DFT results

Calculations on LaAl2Ge2 (P-3m1) (r2SCAN structure) with HSE yield an areal ballistic conductance for transport normal to the (0001) plane of 0.179 ×10¹⁵ S/m², an areal ballistic conductance for transport normal to the (10$\bar{1}$0) plane of 0.489 ×10¹⁵ S/m², an areal ballistic conductance for transport normal to the (11$\bar{2}$0) plane of 0.491 ×10¹⁵ S/m² and an areal ballistic conductance for transport normal to the (10$\bar{1}$1) plane of 0.440 ×10¹⁵ S/m².

With r²SCAN, we obtain for ScPd (Pm-3m) (r2SCAN structure) an areal ballistic conductance for transport normal to the (001) plane of 0.845 ×10¹⁵ S/m², an areal ballistic conductance for transport normal to the (110) plane of 0.961 ×10¹⁵ S/m² and an areal ballistic conductance for transport normal to the (111) plane of 1.02 ×10¹⁵ S/m².

Calculations on C14 Be$_2$Re with HSE (remark: not checked against measurements) yield an areal ballistic conductance for transport normal to the (0001) plane of 0.876 ×10¹⁵ S/m², an areal ballistic conductance for transport normal to the (10$\bar{1}$0) plane of 0.715 ×10¹⁵ S/m², an areal ballistic conductance for transport normal to the (11$\bar{2}$0) plane of 0.716 ×10¹⁵ S/m², an areal ballistic conductance for transport normal to the (10$\bar{1}$1) plane of 0.773 ×10¹⁵ S/m² and a ⟨G/A⟩ in the ballistic limit, averaged over all plane normals of 0.791 ×10¹⁵ S/m².

With RPBE, we obtain for AgCa (Cmcm, orthorhombic) (remark: not checked against measurements) an areal ballistic conductance for transport normal to the (001) plane of 0.594 ×10¹⁵ S/m², an areal ballistic conductance for transport normal to the (100) plane of 0.390 ×10¹⁵ S/m², an areal ballistic conductance for transport normal to the (010) plane of 0.473 ×10¹⁵ S/m², an areal ballistic conductance for transport normal to the (110) plane of 0.413 ×10¹⁵ S/m², an areal ballistic conductance for transport normal to the (101) plane of 0.537 ×10¹⁵ S/m² and an areal ballistic conductance for transport normal to the (011) plane of 0.589 ×10¹⁵ S/m².